{"formula": "TlInF3 (thallium indium fluoride)", "sg": "I4/mmm", "case": "(100) slab, 4.3 Å film", "xc": "r2SCAN", "ionization potential (IP) [eV]": 6.70}
{"formula": "magnesium aluminate", "sg": "I41/amd", "case": "tellurium-on-aluminum substitution (Te_Al), 1 in 8", "xc": "r2SCAN+rVV10", "total magnetization of the cell [Bohr magnetons]": 1, "highest spin moment of any atom [Bohr magnetons]": 0.376}